Computed values

r²SCAN gives Hf4AgHgN2 (P-3m1, No. 164) (2 + 2 superlattice) an average volume per atom of 16 A^3/atom. MACE-MPA-0 (machine-learned potential) predicts that ErIrSi3 (I4mm, No. 107) has an average volume per atom of 17 A^3/atom.